{"formula": "sapphire (alumina)", "case": "Zn–Zr complex (Zn_Al–Zr_Al), charge -1, spin 1/2, about C1 symmetry, nucleus: O with 2 Al at 1.78 to 1.88 Å, 1 Zn at 1.95 Å and 1 Zr at 2.14 Å, 2.14 Å from the atom with the most spin", "xc": "HSE", "oxygen-17 hyperfine interaction tensor eigenvalue closest to zero [MHz]": -3.91, "¹⁷O HFC principal value A_ii (second largest in magnitude) [MHz]": -4.05, "¹⁷O principal hyperfine coupling constant (largest in magnitude) [MHz]": -14.7, "A_iso^core(¹⁷O) [MHz]": 1.55}
{"formula": "monoclinic hafnium oxide", "case": "Lu–Cu complex (Lu_Hf–Cuᵢ), charge -1, spin 1/2, about C1 symmetry, nucleus: O with 4 Hf at 2.08 to 2.30 Å and 1 Cu at 2.22 Å, 2.22 Å from the atom with the most spin", "xc": "HSE", "remark": "this charge is never the stable one", "oxygen-17 hyperfine interaction tensor eigenvalue closest to zero [MHz]": -40.1, "¹⁷O HFC principal value A_ii (second largest in magnitude) [MHz]": -40.3, "¹⁷O principal hyperfine coupling constant (largest in magnitude) [MHz]": -70.2, "A_iso^core(¹⁷O) [MHz]": 7.40}
{"formula": "ordered Hf₀.₅Zr₀.₅O₂", "sg": "No. 7", "case": "Au dopant on a Hf site, polar orthorhombic phase, Hf and Zr in alternate (001) planes, charge -2, spin 1/2, about C1 symmetry, nucleus: O with 2 Zr at 2.13 to 2.19 Å, 1 Hf at 2.20 Å and 1 Au at 2.22 Å, 2.22 Å from the atom with the most spin", "xc": "HSE", "oxygen-17 hyperfine interaction tensor eigenvalue closest to zero [MHz]": -47.8, "¹⁷O HFC principal value A_ii (second largest in magnitude) [MHz]": -47.9, "¹⁷O principal hyperfine coupling constant (largest in magnitude) [MHz]": -91.1, "A_iso^core(¹⁷O) [MHz]": 11.5}
{"formula": "magnesium oxide", "sg": "No. 225", "case": "B–vacancy complex (B_Mg–V_O), charge +2, spin 1/2, about Cs symmetry, nucleus: O with 6 Mg at 2.08 to 2.13 Å, 3.67 Å from the atom with the most spin", "xc": "HSE", "oxygen-17 hyperfine interaction tensor eigenvalue closest to zero [MHz]": -12.0, "¹⁷O HFC principal value A_ii (second largest in magnitude) [MHz]": -12.0, "¹⁷O principal hyperfine coupling constant (largest in magnitude) [MHz]": -19.8, "A_iso^core(¹⁷O) [MHz]": 1.79}
{"formula": "beta-gallium oxide", "case": "Zn–vacancy complex (Zn_Ga–V_O), charge 0, spin 1/2, on the O site with 3 Ga at a mean 1.91 Å and the Ga site with 6 O at a mean 2.00 Å, about C1 symmetry, nucleus: O with 3 Ga at 1.85 to 1.91 Å, 3.47 Å from the atom with the most spin", "xc": "HSE", "remark": "this charge is never the stable one", "oxygen-17 hyperfine interaction tensor eigenvalue closest to zero [MHz]": -14.3, "¹⁷O HFC principal value A_ii (second largest in magnitude) [MHz]": -14.4, "¹⁷O principal hyperfine coupling constant (largest in magnitude) [MHz]": -20.3, "A_iso^core(¹⁷O) [MHz]": 1.13}
{"formula": "α-quartz GeO2", "sg": "P3121", "case": "N on O's site next to Y on Ge's site, charge 0, spin 1, about C1 symmetry, nucleus: O with 2 Ge at 1.73 to 1.74 Å, 2.78 Å from the atom with the most spin", "xc": "HSE", "oxygen-17 hyperfine interaction tensor eigenvalue closest to zero [MHz]": -3.15, "¹⁷O HFC principal value A_ii (second largest in magnitude) [MHz]": -4.18, "¹⁷O principal hyperfine coupling constant (largest in magnitude) [MHz]": -7.70, "A_iso^core(¹⁷O) [MHz]": 0.97}
{"formula": "zirconium silicate", "sg": "No. 141", "case": "F–P complex (F_O–P_Si), charge +1, spin 1/2, about Cs symmetry, nucleus: O with 1 P at 1.54 Å and 2 Zr at 2.22 to 2.41 Å, 1.54 Å from the atom with the most spin, mean of 2 alike", "xc": "HSE", "remark": "this charge is never the stable one", "oxygen-17 hyperfine interaction tensor eigenvalue closest to zero [MHz]": -20.0, "¹⁷O HFC principal value A_ii (second largest in magnitude) [MHz]": -20.6, "¹⁷O principal hyperfine coupling constant (largest in magnitude) [MHz]": -68.1, "A_iso^core(¹⁷O) [MHz]": 12.5}
{"formula": "cubic Y2O3", "sg": "Ia-3", "case": "Zr on Y's site next to Zr on Y's site, charge -1, spin 1/2, on the Y site with 6 O at a mean 2.28 Å and the Y site with 6 O at a mean 2.28 Å, about C1 symmetry, nucleus: O with 2 Zr at 2.16 to 2.33 Å and 2 Y at 2.27 to 2.30 Å, 2.16 Å from the atom with the most spin", "xc": "HSE", "oxygen-17 hyperfine interaction tensor eigenvalue closest to zero [MHz]": -2.59, "¹⁷O HFC principal value A_ii (second largest in magnitude) [MHz]": -2.89, "¹⁷O principal hyperfine coupling constant (largest in magnitude) [MHz]": -13.4, "A_iso^core(¹⁷O) [MHz]": 1.70}